Computed values

compound & functional & remark & bond dissociation energy at 0 K [eV] \\
\hline
the gas-phase dissociation PdCpF → PdCp + F & PBE0-D3(BJ)//ωB97X-D3(BJ) & not checked against measurements; a ground state's spin is unsure; a structure keeps a stray imaginary mode & 3.72 \\
gas-phase dissociation Zr(MeCp)Me(OMe) → ZrMe(OMe) + MeCp & PBE0-D3(BJ)//ωB97X-D3(BJ) & not checked against measurements; a ground state's spin is unsure & 4.52 \\
vapor-phase elimination of atomic I from BeI$_2$ to give BeI & B2GP-PLYP-D3(BJ)//ωB97X-D3(BJ) & not checked against measurements & 3.91 \\
vapor-phase WCl$_5$(OH) splitting into neutral WCl$_5$ and OH fragments & r²SCAN-D4//ωB97X-D3(BJ) & not checked against measurements & 3.11 \\